Simulation summary

PET-MAD-S 1.6 (machine-learned potential) gives LiAg5Pb2 (Pm) a formation energy per atom of -0.02 eV/atom.
DFT (r2SCAN) predicts that hexagonal ordered LaNi4In0.5Ga0.5 (P-6m2) has a formation energy per atom of -0.29 eV/atom.